Computed values

ZrNbSn (#139) by r2SCAN → formation energy per atom -0.5 eV atom⁻¹